First-principles data

When the (010) Ba2InPbP surface [P2_1/m] (9.5-Å-thick slab) is calculated with HSE06 (remark: doubtful: this k-mesh is coarse for a metal), the electron affinity is 3.05 eV.

When the (11-20) MgCuP surface [P6_3mc] (9.9-Å-thick slab) is calculated with PBEsol (remark: doubtful: the cells may differ in a second way, such as a distortion that only some of them made, so their differences needn't come from the stated change), the E_surf is 0.92 J m⁻².

When an atomically thin sheet of zirconium disulfide [R-3m] (1 monolayer) is calculated with LDA, the cleavage energy is 0.26 J m⁻².

We ran SOGGA on the (010) Rh6CuAl5 surface [Cmmm] (6.3-Å-thick slab) and found that its electronic DOS in a window of about ±0.2 eV centered on the Fermi energy is 0.614 states/eV per atom.